First-principles data

Q: What does AMSET without the carriers' screening of phonons (r2SCAN's bands fitted to HSE06's, with spin-orbit coupling) give for BeZnSi2P4 in I-4 (temperature: 600, bands: hse06, carriers: holes, doping: 19)?
A: The thermoelectric power from AMSET for 10¹⁹ holes/cm³ at 600 K is 456 μV/K, the AMSET power factor S²σ at optimal hole doping at 600 K is 60.3 μW/(cm K²), the AMSET best-axis power factor S²σ at optimal hole doping at 600 K is 60.3 μW/(cm K²), the AMSET p-type PF_best/PF_worst at 600 K and the optimal doping for the best axis is 1.0 and the ZT_max (p-type, T = 600 K, κ_ph assumed) is 1.60.

Task: estimate the r2SCAN result for Zr2Ni2Cu(103) surface in Immm (no spin).
Answer: surface energy σ 2.01 J m⁻²

Q: What does r2SCAN with the coupling to phonons give for YZr4N4 in I4/m?
A: The Sommerfeld coefficient γ (r2SCAN, SOC-corrected where applicable) is 10.57 mJ/(mol K²).

Task: estimate the HSE06 result for Mg3MoN4 in Pmn21.
Answer: minimum direct CB1–CB2 splitting near the CBM (HSE06, up to 5 eV) 0.01 eV